Computed values

a free-standing (100) film of 6 cation layers cut from β (C2/m) Ga2O3, indexed on a 12.2 × 3.0 × 5.8 Å cell, 2×1 cell, bare, doped with 1 Sn for Ga and 1 N for O per 35 Å² cell, dopants in the outermost cation layer / PBEsol on r²SCAN+rVV10 geometries (remark: not checked against measurements) / solution energy (taking up rutile SnO2 and NH3 and giving off β-Ga2O3 and H2O) 1.691 eV per Sn / change on doping in the vacuum-level step (face near the dopants minus far face) 0.06 eV